Calculated properties

Compound & Symmetry & Functional & Remark & Result \\
\hline
VPd2Cu2 & C2/m & DFT-r2SCAN & - & bulk modulus 166 GPa \\
Y2Si & Cmcm & DFT-r2SCAN & metallic, and in good metals electrons carry most of the heat & bulk over shear modulus 1.65; longitudinal sound speed 5.13 km/s; transverse sound speed 2.97 km/s; mean sound speed 3.30 km/s; Debye temperature 331 K; minimum lattice thermal conductivity 0.70 W/(m K) \\
TlPb2AlF8 & P-1 & DFT-r2SCAN & - & formation energy -2.87 eV per atom \\
orthorhombic Se5 Sn1 Te1 Tl2 & Cmc2$_1$ & r2SCAN+rVV10 & - & field gradient Vzz (Sn) -8.76 ×10²¹ V/m²; field gradient's asymmetry (Sn) 0.44; field gradient Vzz (Te) -15.6 ×10²¹ V/m²; field gradient's asymmetry (Te) 0.27 \\
BaPt4B & Pnma & DFT-r2SCAN & - & plasma frequency 2.64 eV; rms Fermi velocity 4.31 ×10⁵ m/s; resistivity times mean free path 33.1 ×10⁻¹⁶ Ω m²; lowest plasma frequency 1.82 eV; highest plasma frequency 3.46 eV; resistivity times mean free path along best axis 20.6 ×10⁻¹⁶ Ω m² \\
tetragonal As1 F2 O1 Sb1 Sr2 Ti2 & I4mm & DFT-HSE06 & - & sizes of the largest moments within atomic spheres (Ti) 0.66 μB \\
Y2MgMnO6 & P21/c & r2SCAN+U & - & mean Bader charge (Y) 2.24 e; mean Bader charge (Mg) 1.75 e; mean Bader charge (Mn) 2.00 e; mean Bader charge (O) -1.37 e \\
Y2AmF8 & C2/m & r2SCAN shifted to the HSE06 gap & - & refractive index at 589 nm (at 6° from c) 1.66; refractive index at 589 nm (nearly perpendicular to the bc plane) 1.67; refractive index at 589 nm (along b) 1.67 \\
orthorhombic In1 Pd1 Sr1 & Pbcm & DFT-r2SCAN & - & plasma frequency 3.45 eV; rms Fermi velocity 5.23 ×10⁵ m/s; resistivity times mean free path 24.4 ×10⁻¹⁶ Ω m²; lowest plasma frequency 1.59 eV; highest plasma frequency 4.44 eV; resistivity times mean free path along best axis 16.2 ×10⁻¹⁶ Ω m² \\
orthorhombic Ba1 Bi1 La1 O6 Sr1 & P222 & r2SCAN shifted to the HSE06 gap & - & refractive index at long wavelengths 2.01; electronic permittivity 4.03; refractive index at 589 nm 2.06; birefringence at long wavelengths 0.012; birefringence at 589 nm 0.013; Abbe number 24 \\
cubic At1 K3 O1 & Pm$\bar{3}$m & r2SCAN+rVV10 & - & field gradient Vzz (K) -8.36 ×10²¹ V/m²; field gradient's asymmetry (K) 0.00; quadrupole coupling size (K) 12.2 MHz; highest NQR line (K) 6.09 MHz; field gradient Vzz (O) 0.00 ×10²¹ V/m²; field gradient Vzz (At) 0.00 ×10²¹ V/m² \\
Zr5O2N & C2/c & DFT-r2SCAN & - & bulk modulus 183 GPa \\